Within DFT (LDA), Ru₄As₆BiP (space group Cm) (remark: doubtful: it includes the strain energy of another functional's geometry) is found to have an enthalpy of mixing ΔH_mix from the Pm end members Ru₂As₃P and Ru₂As₃Bi of 13.71 meV per atom.